Compound	Symmetry	System	Theory	Remark	Result
MoSi6W2	Fmmm	+0.75% strain applied along the [001] axis	MACE-MPA-0 (machine-learned potential)	-	energy relative to the unstrained structure 1.282 meV atom⁻¹; uniaxial stress σ (positive in tension) 4.046 GPa
ordered Si0.5Ge0.5	P-3m1	biaxially strained by +4.5% in the (0001) plane	LAK	-	energy relative to the unstrained structure 53.74 meV atom⁻¹; mean in-plane normal stress in the tension-positive convention 7.884 GPa
AlIn2O6Sc	Cm	biaxially strained by +1% in the (010) plane	SevenNet-0+D3(BJ) (machine-learned potential)	-	energy relative to the unstrained structure 1.980 meV atom⁻¹; mean in-plane normal stress in the tension-positive convention 2.618 GPa
GeMg2O6Sn	R3	(11-20) biaxial strain, ε_∥ = +2%, ε_⊥ = 0	rigid-ion Morse (force field)	-	energy relative to the unstrained structure 11.70 meV atom⁻¹; mean in-plane normal stress in the tension-positive convention 8.582 GPa
sphalerite-type CdTe	-	-0.8% strain applied along the [001] axis	PW91	-	energy relative to the unstrained structure 0.163 meV atom⁻¹; uniaxial stress σ (positive in tension) -0.171 GPa
ordered ZnS0.5Se0.5	Pmn21	(010) biaxial strain, ε_∥ = +1.6%, ε_⊥ = 0	r2SCAN	-	energy relative to the unstrained structure 5.449 meV atom⁻¹; mean in-plane normal stress in the tension-positive convention 2.494 GPa
S2W	P63/mmc	biaxially strained by +3% in the (0001) plane	GFN1-xTB (tight binding)	-	energy relative to the unstrained structure 21.57 meV atom⁻¹; mean in-plane normal stress in the tension-positive convention 6.445 GPa
N3NbTa2	P3	-2.4% strain applied along the [11-20] axis	PBEsol	-	energy relative to the unstrained structure 9.186 meV atom⁻¹; uniaxial stress σ (positive in tension) -10.56 GPa
CdS3Zn2	I-4m2	biaxially strained by +1% in the (001) plane	Stillinger-Weber (force field)	-	energy relative to the unstrained structure 1.662 meV atom⁻¹; mean in-plane normal stress in the tension-positive convention 1.228 GPa
AlGaMg2O8Sc2	Pm	ε = +1.6% along [100], all other strain components zero	LDA	-	energy relative to the unstrained structure 2.183 meV atom⁻¹; uniaxial stress σ (positive in tension) 4.491 GPa
ordered MoSe1.5Te0.5	P3m1	biaxially strained by -1.6% in the (0001) plane	PET-MAD-S 1.6+D3(BJ) (machine-learned potential)	-	energy relative to the unstrained structure 5.646 meV atom⁻¹; mean in-plane normal stress in the tension-positive convention -2.703 GPa
CCr2N	P-6m2	-4.5% strain applied along the [0001] axis	SevenNet-l3i5 (machine-learned potential)	-	energy relative to the unstrained structure 21.00 meV atom⁻¹; uniaxial stress σ (positive in tension) -7.595 GPa
cubic AsGa	-	biaxially strained by -3% in the (001) plane	PBEsol	-	energy relative to the unstrained structure 16.23 meV atom⁻¹; mean in-plane normal stress in the tension-positive convention -3.857 GPa
ZrPtS4	P2/m	+3% uniaxial strain along [010], other dimensions held	vdW-DF-C09	doubtful: it includes the strain energy of another functional's geometry	energy relative to the unstrained structure 9.727 meV atom⁻¹
FeGe2	Fmmm	sheared by +3% between the [100] and [001] axes	PBEsol	doubtful	energy relative to the unstrained structure 2.846 meV atom⁻¹
CoNi2Pt2Si4	P3m1	-0.5% strain applied along the [0001] axis	SevenNet-0 (machine-learned potential)	-	energy relative to the unstrained structure 0.159 meV atom⁻¹; uniaxial stress σ (positive in tension) -0.790 GPa